First-principles data

DFT (r2SCAN) gives the (310) surface of Hg2BeTe3 (Imm2) a surface energy of 0.2 J/m2.
DFT (r2SCAN) predicts that the (100) surface of Y4ZnSe3 (I4/mmm) has a surface energy of 0.7 J/m2.
r2SCAN+U gives the (310) surface plane of Ba₂CuMn₂F₁₄ (No. 15) a surface energy of 0.3 J/m2.
DFT (r2SCAN) predicts that the (101̄1) surface plane of Ca₂H₃Cl (No. 164) has a surface energy of 0.5 J/m2.
DFT (r2SCAN) gives the (011) surface plane of MnFeGe₂ (No. 4) a surface energy of 0.9 J/m2.
DFT (r2SCAN) gives the (131) surface plane of Nb₄GaC₂ (No. 63) a surface energy of 2.4 J/m2.
DFT (r2SCAN) predicts that the (112̄2) surface plane of Ti₅Ga₄ (No. 193) has a surface energy of 1.7 J/m2.
r2SCAN+rVV10 gives the (111) surface plane of Cd₂Ge₂Sb₃P (No. 5) a surface energy of 0.6 J/m2.